Calculated properties

Li₂ZnGaAlS₅ (C222, no. 21) by HSE -> calculated Eg 4.06 eV
LaBiNiGeO₆ (R3, no. 146) by r²SCAN+U -> calculated Eg 3.50 eV
Ca₃Ni₂GeSi₃O₁₅ (P1̄, no. 2) by HSE -> calculated Eg 1.54 eV
Cd₃Zn₂TeSe₄ (Imm2, no. 44) by HSE -> calculated Eg 1.27 eV
La₇TbBi₇IO₃₂ (P1, no. 1) by HSE (remark: 4f levels left out) -> calculated Eg 1.44 eV
TiCo₆Ge₆ (P6/mmm, no. 191) by r²SCAN -> calculated Eg 0.00 eV
LiY2CuSe4 (Pmc21) by DD-r²SCANH with spin-orbit coupling -> calculated Eg 2.66 eV
Cu₃Zr₄N₄S₄ (R3̄m, no. 166) by r²SCAN -> calculated Eg 0.00 eV
Ba₂SiTe₂S₂ (P2₁/m, no. 11) by DD-r²SCANH with spin-orbit coupling -> calculated Eg 2.68 eV
BN (F4̄3m, no. 216) by HSE -> calculated Eg 5.81 eV; vs measured: band gap 6.0 eV (cubic (zincblende), indirect)
La₃Zn₃HfTaO₁₂ (Ia3̄, no. 206) by HSE -> calculated Eg 5.53 eV
ZnSc₃Ga₅TiO₁₅ (C2/m, no. 12) by an optimally tuned hybrid with spin-orbit coupling -> calculated Eg 5.51 eV
AlPS4 (P-42c) by HSE -> calculated Eg 4.03 eV
SbO₂(OH) (P1̄, no. 2) by HSE -> calculated Eg 3.65 eV
YCr4C4 (I4/m) by r²SCAN -> calculated Eg 0.00 eV
Al2SbAs (I-42d) by HSE06 with spin-orbit coupling -> calculated Eg 1.67 eV